With DFT (PBE), we obtain for the (110) face of orthorhombic PdNiZn2 (Pmmm) (film thickness 6.5 Å) a surface formation energy of 1.26 J m⁻².
Experiment gives Mg0.5Zn0.5O (alloy) a band gap of 4.5 eV (film). With mBJ, we obtain for trigonal ordered Mg0.5Zn0.5O (P3m1) a theoretical largest energy gap near the Fermi level of 3.287 eV and a theoretical HOMO-LUMO gap of 3.287 eV.
With DFT (PBE), we obtain for a vanadium dopant on a tungsten site in orthorhombic ordered W0.5Mo0.5O3 (Cmcm) (on 1 of 4 sublattice sites) (remark: doubtful: it includes the strain energy of another functional's geometry) a substitution energy E_sub of 1.56 eV.
With GLLB-SC, we obtain for CdI2-type MgI2 (P-3m1) a theoretical band gap of 6.01 eV.
Calculations on the (10-10) surface of ThRhGa (P-62m) (6.1 Å film) with DFT (r2SCAN) yield a surface formation energy of 1.50 J m⁻².
Calculations on a neutral Se vacancy (site 2 of 3) in In2Ga2Se3Te (P3m1) (under -3% of biaxial strain in the (0001) plane (on the ordered crystal's own axes), 32-atom cell) with PBE+D3(BJ) yield an average outward displacement of the defect's nearest neighbors of -0.305 Å and a max. displacement of host atoms of 0.314 Å.
As measured, Mo0.5Ru0.5 (alloy) has a band gap of 0 eV (a metal, no gap). With LDA (VWN), we obtain for hexagonal MoRu (P-6m2) a theoretical band gap of 0.00 eV.
With PBE+D3(BJ), we obtain for a sheet of ZnPTe3 (C2/m) (2 layers) a cleavage energy E_cl of 0.37 J m⁻².
Calculations on a 2D sheet of orthorhombic HfNBr (Pmmn) (number of layers: 1) with optB88-vdW yield an E_vac − E_VBM of 6.46 eV.
With optB86b-vdW, we obtain for a 2D sheet of rhombohedral InGaSSe (R3m) (4L) (remark: doubtful) an E_vac − E_VBM of 4.69 eV.
Calculations on a lead dopant on a bismuth site (Pb_Bi) in a sheet of BiSbS3 (on 1 of 4 sublattice sites) with DFT (r2SCAN) yield a workfunction of 6.14 eV.
Calculations on the (100) face of tetragonal CuIn2PS2 (I-4m2) (film thickness 4.0 Å) with hybrid DFT (HSE06) yield an EA of 3.83 eV.
Calculations on a bismuth dopant on a selenium site (Bi_Se) (site 2 of 5) in monoclinic Hf2Sn2S3Se5 (Pm) (on 1 of 10 sublattice sites) with DFT (r2SCAN) yield a theoretical HOMO-LUMO gap of 0.000 eV.
Calculations on trigonal RuCoNi (P3m1) with MACE-MPA-0 (machine-learned potential) yield a C44 of 113.4 GPa, a polycrystalline Poisson's ratio ν (Hill average) of 0.269, an aggregate compressional wave velocity V_P of 6.300 km/s, an aggregate shear-wave velocity V_S of 3.541 km/s and a Debye temperature from elastic constants of 509.6 K.
With SevenNet-0 (machine-learned potential), we obtain for Hf2TiVO8 (Cm) a V/N of 13.5 Å³/atom.
Calculations on the (010) face of monoclinic Ga2Al2P3As (Cm) (film thickness 5.9 Å) with RPBE (remark: doubtful: it includes the strain energy of another functional's geometry) yield a surface formation energy of 0.61 J m⁻².